Computed values

crystal & case & method & N-O distance (bond that the reaction breaks) [Å] & N-O Mayer bond order (bond that the reaction breaks) & Ir-O distance (bond that the reaction forms) [Å] & Ir-O Mayer bond order (bond that the reaction forms) \\
\hline
the transition state of the gas-phase oxygen transfer Ir(EtCp)(CO) + N2O → IrO(EtCp)(CO) + N2 & singlet path, step 2 of 2 & ωB97X-D3(BJ) & 1.63 & 0.52 & 2.04 & 0.87 \\